Na₅Pu₃O₁₂ (sodium plutonium oxide) (space group R-3)
functional: r²SCAN
cell volume per atom: 13.8 Å3/atom

La-Os-Cd compound La₆OsCd₂ (space group Immm)
functional: r²SCAN
cell volume per atom: 32.0 Å3/atom